Calculated properties

rhombohedral strontium rhodium oxide (Sr₄RhO₆) [No. 167] / r2SCAN / mean Bader charge (Sr): 1.57 e / mean Bader charge (Rh): 1.45 e / mean Bader charge (O): -1.29 e
tetragonal intermetallic MgHfNi₂Bi₂ [No. 122] / r2SCAN / mean Bader charge (Mg): 1.60 e / mean Bader charge (Hf): 1.56 e / mean Bader charge (Ni): -0.93 e / mean Bader charge (Bi): -0.64 e
tetragonal chromium palladium antimonide (CrPd₁₅Sb₄) [No. 123] / r2SCAN / mean Bader charge (Cr): 0.95 e / mean Bader charge (Pd): -0.24 e / mean Bader charge (Sb): 0.65 e
PbSnGeBr6 [P42nm] / r2SCAN+rVV10 / mean Bader charge (Pb): 1.22 e / mean Bader charge (Sn): 1.22 e / mean Bader charge (Ge): 1.03 e / mean Bader charge (Br): -0.58 e
orthorhombic zirconium titanium nitride (ZrTi₄N₆) [No. 63] / r2SCAN / mean Bader charge (Zr): 2.32 e / mean Bader charge (Ti): 1.97 e / mean Bader charge (N): -1.70 e
tetragonal intermetallic Ti₄Fe₅Zn [No. 123] / r2SCAN / mean Bader charge (Ti): 1.20 e / mean Bader charge (Fe): -0.92 e / mean Bader charge (Zn): -0.22 e
HfTi2Se [Cmcm] / r2SCAN / mean Bader charge (Hf): 0.65 e / mean Bader charge (Ti): 0.56 e / mean Bader charge (Se): -1.77 e
Zr2TiIn2 [C2/m] / r2SCAN / mean Bader charge (Zr): 0.69 e / mean Bader charge (Ti): 0.63 e / mean Bader charge (In): -1.00 e
hexagonal Hf₆Si₂P [No. 189] / r2SCAN / mean Bader charge (Hf): 1.00 e / mean Bader charge (Si): -1.94 e / mean Bader charge (P): -2.13 e
monoclinic thallium chromium telluride (Tl₂Cr₃Te₆) [No. 12] / r2SCAN+rVV10 / mean Bader charge (Tl): 0.49 e / mean Bader charge (Cr): 1.00 e / mean Bader charge (Te): -0.66 e
CsKC4N6 [C2/c] / r2SCAN / mean Bader charge (Cs): 0.91 e / mean Bader charge (K): 0.89 e / mean Bader charge (C): 1.73 e / mean Bader charge (N): -1.45 e
C6H5BrN2O [P21/c] / r2SCAN+rVV10 / mean Bader charge (C): 0.45 e / mean Bader charge (H): 0.26 e / mean Bader charge (O): -1.27 e / mean Bader charge (N): -1.32 e / mean Bader charge (Br): -0.10 e
monoclinic strontium aluminum iridium oxide (Sr₄AlIrO₈) [No. 14] / r2SCAN / mean Bader charge (Sr): 1.61 e / mean Bader charge (Al): 2.54 e / mean Bader charge (Ir): 2.00 e / mean Bader charge (O): -1.37 e
PuHCl6 [C2/c] / r2SCAN+rVV10 / mean Bader charge (Pu): 2.26 e / mean Bader charge (H): 0.43 e / mean Bader charge (Cl): -0.45 e
cubic intermetallic ThCuIn [No. 216] / r2SCAN / mean Bader charge (Th): 1.60 e / mean Bader charge (Cu): -1.03 e / mean Bader charge (In): -0.57 e
orthorhombic GaSiP₃ [No. 62] / r2SCAN / mean Bader charge (Ga): 0.97 e / mean Bader charge (Si): 2.07 e / mean Bader charge (P): -1.01 e
tetragonal intermetallic Ta₄FeNi [No. 97] / r2SCAN / mean Bader charge (Ta): 0.63 e / mean Bader charge (Fe): -1.18 e / mean Bader charge (Ni): -1.35 e
Hf2InB2 [Cmmm] / r2SCAN / mean Bader charge (Hf): 1.46 e / mean Bader charge (In): -0.70 e / mean Bader charge (B): -1.11 e
orthorhombic lanthanum niobium rhodium antimonide (LaNbRh₂Sb₂) [No. 31] / r2SCAN / mean Bader charge (La): 1.46 e / mean Bader charge (Nb): 1.37 e / mean Bader charge (Rh): -1.06 e / mean Bader charge (Sb): -0.36 e
Y2GaP [Cmcm] / r2SCAN / mean Bader charge (Y): 1.72 e / mean Bader charge (Ga): -1.45 e / mean Bader charge (P): -2.00 e
cubic intermetallic LaYMgIn [No. 216] / r2SCAN / mean Bader charge (La): 0.94 e / mean Bader charge (Y): 1.28 e / mean Bader charge (Mg): -0.18 e / mean Bader charge (In): -2.05 e
monoclinic calcium arsenide (Ca₂As₃) [No. 13] / r2SCAN / mean Bader charge (Ca): 1.43 e / mean Bader charge (As): -0.95 e
tetragonal intermetallic MgMoRu₂ [No. 123] / r2SCAN / mean Bader charge (Mg): 1.58 e / mean Bader charge (Mo): 0.78 e / mean Bader charge (Ru): -1.18 e
tetragonal intermetallic Hf₂ZrSn [No. 123] / r2SCAN / mean Bader charge (Hf): 0.47 e / mean Bader charge (Zr): 0.65 e / mean Bader charge (Sn): -1.59 e